Formula & System & Functional & Remark & log10 of the reverse rate constant in s⁻¹ at 250 °C \\
\hline
bare W(110) surface & reaction Hf(NMe2)4 → C8H23HfN4* + H* (by C-H scission; Hf(NMe2)4 = tetrakis(dimethylamido)hafnium) at a full inhibitor layer of trimethoxy(phenyl)silane (bound by SiPh(OMe)3 → SiC9H13O3* + ½ H2; 1.3 per nm²), A = 1.48 nm², P = 10 Pa & transition-state theory on optB88-vdW//r2SCAN+rVV10 & not checked against measurements; other bonds change too; with estimated vibrations & 0.6 \\